{"compound": "Cs2NaCuSe6", "space_group": "C2, monoclinic", "method": "r2SCAN+rVV10", "net magnetic moment [μB per atom]": 0.00}
{"compound": "KCoNiAs2", "space_group": "I-4m2", "method": "r2SCAN meta-GGA", "bulk modulus [GPa]": 42}
{"compound": "Ba3BiCrO3", "space_group": "P63/m", "method": "r2SCAN meta-GGA", "largest atomic moment [μB]": 2.27, "magnetisation [T]": 0.00, "lead of parallel spins over the best other order [meV per magnetic atom]": -243}
{"compound": "OsSn2", "space_group": "Fm-3m, cubic", "method": "DFT (PBE)", "formation energy [eV per atom]": 0.24}